Calculations on Ca5Al2Sb6 (No. 55) (gap: HSE06, wavelength: 365, period: 100, width: 30, height: 200) with r2SCAN with the gap of HSE06, with independent particles yield a film's refractive index n at 365 nm of 3.95 and a film's extinction coefficient k at 365 nm of 2.36.

With HSE06 hybrid DFT, we obtain for MgI2 (Ibam) a net magnetic moment of 0.00 μB per atom.

With HSE06+D3, we obtain for TmLuO3 (No. 148) (remark: 4f levels left out) a computed least direct gap of 6.09 eV.

With r2SCAN+rVV10, we obtain for CuPS (No. 144) a bulk modulus of 95 GPa.

With r2SCAN meta-GGA, we obtain for Ba6Sn2NBr (No. 87) a volume of 39.2 Å³ per atom.

With r2SCAN meta-GGA, we obtain for the (121) surface of SrRhO3 (Pnma) a work function of 5.19 eV.

With r2SCAN meta-GGA, we obtain for K5AlO4 (Pca21) a bulk modulus of 37 GPa.

Calculations on Cd7SiAs6 (No. 198) with HSE06 hybrid DFT yield a computed band gap of 0.16 eV.

With r2SCAN meta-GGA, we obtain for CaPb3S4 (No. 221) a net magnetic moment of 0.00 μB per atom.

With HSE06 hybrid DFT, we obtain for ZnGeF6 (Fm-3m) (remark: or more) a least vertical distance from the electrons' band to the next, near its edge, in HSE06 of 3 eV and a least vertical distance from the electrons' band to the next, near its edge, in HSE06, up to 5 eV of 5.00 eV.

Calculations on Zr4NbN7 (No. 12) with HSE06 hybrid DFT yield a net magnetic moment of 0.00 μB per atom.

With G₀W₀@r2SCAN, we obtain for B33 ZrNi (Cmcm) (start: r²SCAN) a lifetime of electrons at 2 eV by G0W0 of 4.9 fs, an inelastic mean free path of electrons at 2 eV by G0W0 of 1.9 nm, a lifetime of holes at 2 eV by G0W0 of 8.2 fs, an inelastic mean free path of holes at 2 eV by G0W0 of 1.2 nm and an inelastic mean free path of electrons at 5 eV by G0W0 of 0.6 nm.

Calculations on the (103) surface of AgZnAuSiTe4 (I-4) with r2SCAN meta-GGA yield a surface energy of 0.27 J/m².

Calculations on KAl3SnP4 (No. 156) with r2SCAN+rVV10 yield a bulk modulus of 58 GPa.

Calculations on a (0001) slab of BaMgNi2O6 (No. 148) (no spin) with r2SCAN meta-GGA yield a surface energy of 1.06 J/m².

Calculations on AlSb (F-43m) with HSE06 hybrid DFT yield a computed least direct gap of 2.31 eV. Measurements on it find a smallest direct gap of 2.22 eV (300 K, optical).

Calculations on L-SbOF with r2SCAN meta-GGA yield a formation energy of -1.88 eV per atom.

With r2SCAN+rVV10, we obtain for Hf4AsN4Cl2 (R-3m) a bulk modulus of 80 GPa.

Calculations on AgIn2SbTe2 (No. 119) with r2SCAN+rVV10 yield a formation energy of -0.28 eV per atom.

With r2SCAN meta-GGA, we obtain for a (010) slab of Ba2Os3Si5 (No. 72) a work function of 2.74 eV.

Calculations on CsAgIn2Te4 (No. 152) with Boltzmann equation in r2SCAN yield a share of the lattice thermal conductivity that is tunnelling between modes in r2SCAN at 300 K of 21 %, a ratio of the best direction's lattice thermal conductivity to the worst's at 300 K by the Boltzmann equation in r2SCAN of 1.02, a lattice thermal conductivity in its worst direction at 300 K by the Boltzmann equation in r2SCAN of 0.56 W/(m K), a mean width of the phonons, as a share of their frequency, in r2SCAN at 300 K of 4.6 % and a mean lattice thermal conductivity at 300 K by the Boltzmann equation in r2SCAN of 0.57 W/(m K).

With r2SCAN meta-GGA, we obtain for ThIr3B (Pm-3m) a volume of 15.8 Å³ per atom.

Calculations on the (111) surface of β-WB (Cmcm) with r2SCAN meta-GGA yield a work function of 4.78 eV.

Calculations on ZrCl2 (No. 194) (temperature: 300) with Boltzmann equation in r2SCAN+rVV10 yield a mean lattice thermal conductivity in r2SCAN with dispersion forces at 300 K of 24.5 W/(m K), a lattice thermal conductivity in its worst direction at 300 K by the Boltzmann equation in r2SCAN of 1.30 W/(m K), a ratio of the best direction's lattice thermal conductivity to the worst's at 300 K by the Boltzmann equation in r2SCAN of 27.82, a mean width of the phonons, as a share of their frequency, at 300 K by the Boltzmann equation in r2SCAN of 0.40 % and a share of the lattice thermal conductivity that is tunnelling between modes at 300 K by the Boltzmann equation in r2SCAN of 0.00 %.